First-principles data

crystal; case; functional; remark; lowest segregation energy relative to the same kind of site in bulk CuAl2 (negative if bound) [eV]
interstitial B at the (211) twin boundary in θ-CuAl2; 1.36 solute atoms per nm²; RPBE; "not checked against measurements; may include another fault beside the boundary"; -0.53